Computed values

Crystal  Symmetry  Case  Functional  Result
rhombohedral CaMgAsCl  #166  under 3 GPa  r2SCAN+D3(BJ)  softest optical mode frequency at q = 0 (negative if unstable) 89.56 cm-1
cubic Co₃Ni  #221  under 1.5 GPa  HISS  softest optical mode frequency at q = 0 (negative if unstable) 167.0 cm-1
CaMg2Cd2  I4/mmm  -  DFT (PBEsol)  softest optical mode frequency at q = 0 (negative if unstable) 71.78 cm-1
orthorhombic La₃CuGe₃  #44  biaxially strained by -3% in the (001) plane, cell otherwise fixed  DFT (PBEsol)  softest optical mode frequency at q = 0 (negative if unstable) 53.36 cm-1
TaN2F4  P-1  -1.5% uniaxial strain along [001]  rVV10  softest optical mode frequency at q = 0 (negative if unstable) 24.44 cm-1
Fe2Co  P-3m1  +1.5% biaxial strain in the (0001) plane  DFT (PBEsol)  softest optical mode frequency at q = 0 (negative if unstable) 200.8 cm-1
tetragonal AgZnAsO₄  #82  -  DFT (PBEsol)  softest optical mode frequency at q = 0 (negative if unstable) 44.16 cm-1
β-GaS  -  under uniaxial strain of +1% in the [112̄0] direction  rVV10  softest optical mode frequency at q = 0 (negative if unstable) 24.07 cm-1
monoclinic GaAlS₃  #9  -  DFT (PBEsol)  softest optical mode frequency at q = 0 (negative if unstable) 72.76 cm-1; average electronic part of the relative permittivity 5.676; polarization-averaged long-wavelength refractive index 2.382
monoclinic Al₄AsSbBi₂  #10  under 1.5 GPa  DFT (PBEsol)  softest optical mode frequency at q = 0 (negative if unstable) -33.44 cm-1
L12 TaRh₃  -  uniaxially strained by +2.4% along [001], zero transverse strain  DFT-LDA  softest optical mode frequency at q = 0 (negative if unstable) 116.5 cm-1
RaMgPH  P3m1  -  r2SCAN+D3(BJ)  softest optical mode frequency at q = 0 (negative if unstable) 125.3 cm-1; average electronic part of the relative permittivity 6.714; polarization-averaged long-wavelength refractive index 2.591; birefringence (n_e − n_o) -0.070
tetragonal Ag₂ZnHfTe₄  #121  -  PET-MAD-S 1.6 (machine-learned potential)  softest optical mode frequency at q = 0 (negative if unstable) 30.79 cm-1
cubic Laves phase ZrCr₂  -  -  SevenNet-l3i5 (machine-learned potential)  softest optical mode frequency at q = 0 (negative if unstable) 165.7 cm-1
tetragonal Al₄NAs₂Sb  #82  -  DFT-LDA  softest optical mode frequency at q = 0 (negative if unstable) 100.4 cm-1
tetragonal Nb₃B₂  #127  -  r2SCAN meta-GGA  softest optical mode frequency at q = 0 (negative if unstable) 192.6 cm-1
hexagonal SrPt₂Hg₃  #191  keeping the SrPt₂Zn₃ lattice  r2SCAN meta-GGA  softest optical mode frequency at q = 0 (negative if unstable) -53.69 cm-1
β-Sn  I41/amd  -3.6% uniaxial strain along [100], other dimensions held  PET-OMat-S (machine-learned potential)  softest optical mode frequency at q = 0 (negative if unstable) 58.35 cm-1
tetragonal Pt₄Pd₆LiAg  #139  -  r2SCAN meta-GGA  softest optical mode frequency at q = 0 (negative if unstable) 53.31 cm-1
NaLa2TaO6  P21/c  +2.25% shear strain between [010] and [100]  HSE06 hybrid DFT  softest optical mode frequency at q = 0 (negative if unstable) 59.03 cm-1
orthorhombic InGa₃AlAs₅  #44  -  DFT (PBEsol)  softest optical mode frequency at q = 0 (negative if unstable) 48.00 cm-1; direction-averaged lattice contribution to the thermal conductivity at room temperature 16.50 W/m·K; average κ_L at room temperature (isotopically pure) 16.64 W/m·K
trigonal CdZn₂S₃  #156  under 1.5 GPa  Stillinger-Weber (force field)  softest optical mode frequency at q = 0 (negative if unstable) 83.59 cm-1
trigonal Sn₆STe₅  #164  under 2 GPa  SG4  softest optical mode frequency at q = 0 (negative if unstable) 37.44 cm-1
InGaAl3As5  R3m  -  PET-MAD-S 1.6 (machine-learned potential)  softest optical mode frequency at q = 0 (negative if unstable) 41.26 cm-1; direction-averaged lattice contribution to the thermal conductivity at room temperature 24.13 W/m·K; κ_ph(300 K) perpendicular to the c axis 29.86 W/m·K; lattice thermal conductivity κ_L along c at room temperature 12.67 W/m·K; average κ_L at room temperature (isotopically pure) 24.27 W/m·K